Simulation summary

beta-gallium oxide (C2/m), Li on the Ga site next to a vacant O site, mean bond lengths 1.84 Å to the 4 O neighbours of the Ga site and 1.91 Å to the 3 Ga neighbours of the O site, net magnetization 1 μB at charge +1 and 0 μB at charge 0 | DD-r²SCAN (remark: the host also self-traps holes; from an extrapolated curve; such barriers missed their lab check, and real ones can be far lower) | E_b,p (classical, CC diagram, q = 0 before capture): 0.05 eV
amorphous phase of Nb2O5, reaction Nb-O + HCl → Nb-Cl + H-O of one molecule with one Nb-O bond, reaction product at one 1.79 Å bond chosen for a low-energy saddle point, where the attacked Nb had 6 O neighbours and the leaving O had 2 Nb, its other bond lying at 144° to this one | r²SCAN+rVV10 (remark: a learned potential made the glass; other bonds change too; the molecule falls apart with no barrier; the attacked bond doesn't fully break) | partial charge of the attacked niobium from Bader analysis: 2.86 e | atoms-in-molecules (AIM) net charge of the leaving oxygen: -1.26 e | net Bader charge on the reacting molecule's Cl: -0.63 e | Bader charge on the transferred H atom: 0.64 e
α-phase Al2O3(0001) surface after hydroxylation, with an areal density of bridging OH of 15.3 nm⁻², reaction O-AlMe(OiPr)* + H2O2 → O-Al(OMe)(OiPr)* + H2O (oxidant's insertion; following O-H* + AlMe2(OiPr) → O-AlMe(OiPr)* + CH4; the grafted Al is bonded to one O and one OH of the surface), A = 1.37 nm² per surface cell | r²SCAN+rVV10 | transition-state interatomic distance of the Al–O bond made in the reaction: 1.92 Å | transition-state interatomic distance of the C–O bond made in the reaction: 2.32 Å | transition-state interatomic distance of the H–O bond made in the reaction: 2.03 Å | d(Al–C) at the TS (bond cleaved): 2.15 Å | transition-state interatomic distance of the O–O bond broken in the reaction: 1.77 Å | d(O–H) at the TS (bond cleaved): 0.96 Å
baddeleyite-type hafnium oxide, Sn on the Hf site next to Cu in an interstitial position, q = +3 | r2SCAN (remark: such values missed their lab check, which had only other elements) | ΔE_B(Hf 4f) w.r.t. perfect bulk (initial-state approx., 1 atom, 2.4 Å from defect center): 0.71 eV | ΔE_B(Hf 4f) w.r.t. perfect bulk (initial-state approx., 1 atom, 2.7 Å from defect center): 0.85 eV | ΔE_B(Hf 4f) w.r.t. perfect bulk (initial-state approx., 1 atom, 3.8 Å from defect center): 0.72 eV
the gas-phase ion-pair formation e⁻ + LaCl2(OtBu) → LaCl2⁺ + OtBu⁻ + e⁻ | PBE0-D3(BJ)//ωB97X-D3(BJ) (remark: not checked against measurements) | thermochemical threshold at 0 K: 9.18 eV
Ru (P63/mmc), randomly placed Co atoms on Ru sites, 12.0 per 100 lattice sites, begun with parallel moments, atoms at rest, averaged over directions, two spin channels in parallel | PBEsol + Kubo-Greenwood (remark: spin mixing could raise it; functionals differ widely on it) | ρ_0: 10.5 micro-ohm cm | residual resistivity per unit defect concentration: 0.88 μΩ cm per % of sites
Si0.5Ge0.5(100) surface with OH bound to the Si atom and H to the Ge atom of each dimer, on alternating sides of the row, C atom (in C4H10Al; bonded to 2 H, C and Al; one of 2 alike) of reacted AlEt3 (split into C4H11AlO (with OH from the slab, with no bond to the surface) and C2H5 (on Si)), 0.82 nm⁻² coverage | r²SCAN on r²SCAN+rVV10 geometries (remark: one random arrangement of the alloy; other products may be lower) | Bader charge on C in the ground state: -0.68 e | Q_Bader of C (final state, incl. core-hole charge): -1.34 e | ΔN_Bader of the adsorbate (core-hole state minus ground state, overestimates charge transfer): 0.12 | range (max − min) of C 1s shifts over like atoms in the initial-state approximation: 0.06 eV
aluminum arsenide (AlAs) (F-43m), fully relaxed (110)[001] shear deformation | r2SCAN (remark: not checked against measurements; the crystal gives way abruptly) | engineering shear strain γ_m corresponding to the stress maximum: 29.8 %